Computed values

Within HSE06+D3, a freestanding sheet of yttrium triiodide (YI3) [R-3, No. 148] (1 layer thick) is found to have a theoretical minimum direct band gap of 4.138 eV.
Ba1 C2 F2 O6 Pb2 [R-3m, No. 166] was studied in HSE12s, where its theoretical minimum direct band gap equals 5.557 eV.
A (010) slab of Se3 Tl2 Zr1 [P2_1/m, No. 11] (4.0 Å slab) was studied in HSE03, where its theoretical minimum direct band gap equals 2.448 eV.
A (100) slab of Ba1 I4 [P-1, No. 2] (23.0 Å slab) was studied in HISS, where its theoretical minimum direct band gap equals 2.491 eV.
A (001) slab of Fe1 S1 Se1 [P2_13, No. 198] (13.8 Å slab) was studied in PBEsol, where its theoretical minimum direct band gap equals 0.282 eV.
LuH2O2Cl [P21/m] was studied in HSE06, where its theoretical minimum direct band gap equals 6.408 eV.
Within HSE06, SrCaNCl [R3m] is found to have a theoretical minimum direct band gap of 3.234 eV.
A (110) slab of Al2 Ge1 Se1 [I-42d, No. 122] (4.1 Å slab) was studied in HSE06, where its theoretical minimum direct band gap equals 2.084 eV.
Within GW (G₀W₀@r²SCAN), a (11-20) slab of ordered Rb0.5K2.5As [P3m1, No. 156] (5.8 Å slab) is found to have a theoretical minimum direct band gap of 0.678 eV.
antifluorite dilithium oxide was studied in evGW0@r²SCAN, where its theoretical minimum direct band gap equals 8.441 eV.
Within r2SCAN, a (11-20) slab of As1 Au1 Sr1 [P-6m2, No. 187] (4.4 Å slab) is found to have a theoretical minimum direct band gap of 0.238 eV.
K1 Lu1 O2 [R-3m, No. 166] was studied in HSE06, where its theoretical minimum direct band gap equals 5.376 eV.
Within HSE06, a (001) slab of Cs4 O4 Pt1 [I4/m, No. 87] (8.8 Å slab) is found to have a theoretical minimum direct band gap of 1.111 eV.
lead polonide (PbPo) [Fm-3m, No. 225] was studied in HSE06, where its theoretical minimum direct band gap equals 0.680 eV.
A (010) slab of double perovskite Sr2InNbO6 [P2_1/c, No. 14] (11.5 Å slab) was studied in PBEsol, where its theoretical minimum direct band gap equals 2.649 eV.
Within HSE06, a (010) slab of Mg6 S1 Se5 [C2/m, No. 12] (5.7 Å slab) is found to have a theoretical minimum direct band gap of 1.080 eV.